At the DFT (r2SCAN) level, Mg2Zn6Ga (P-3m1) shows a nearest neighbours (Zn–Zn) of 2.53 Å, a nearest neighbours (Zn–Ga) of 2.59 Å and a nearest neighbours (Mg–Zn) of 2.97 Å.
At the DFT (r2SCAN) level, Zr6NiSn2H10 (P-62c) shows a bulk modulus of 128 GPa.
At the DFT (r2SCAN) level, the Sc-Ag-Au-Zn compound ScAgAu₂Zn₂ (P-3m1, No. 164) shows a field gradient Vzz (Sc) of -1.70 ×10²¹ V/m², a field gradient's asymmetry (Sc) of 0.00, a quadrupole coupling size (Sc) of 9.04 MHz, a highest NQR line (Sc) of 1.94 MHz, a field gradient Vzz (Ag) of 1.35 ×10²¹ V/m² and a field gradient's asymmetry (Ag) of 0.00.
According to DFT (r2SCAN), the strontium copper tin germanide Sr₂Cu₄Sn₃Ge (P-4m2, No. 115) has an absorption of a small sphere in water (400 to 700 nm) of 27 μm²/μm³ and an absorption of a small sphere in water (700 to 1350 nm) of 5.0 μm²/μm³.
According to r2SCAN+rVV10, Sr(XeF₂)₃(PF₆)₂ (C2/m, No. 12) has a volume of 15.6 Å³/atom.
According to r2SCAN+rVV10 shifted to the HSE06 gap, Rb4Pr3BiS8 (R-3m) has a refractive index at long wavelengths of 2.27, an electronic permittivity of 5.15, a refractive index at 589 nm of 2.40, a birefringence at long wavelengths of 0.142, a birefringence at 589 nm of 0.186 and a Abbe number of 12.
At the r2SCAN+rVV10 level, C₁₅H₁₈N₂O₂S (P-1, No. 2) shows a field gradient Vzz (S) of 21.0 ×10²¹ V/m², a field gradient's asymmetry (S) of 0.56, a quadrupole coupling size (S) of 35.2 MHz and a highest NQR line (S) of 18.5 MHz.
At the DFT (r2SCAN) level, the Sc-Mg-Pd-Ag compound Sc₄MgPd₂Ag (R-3m, No. 166) shows a bulk modulus of 91 GPa.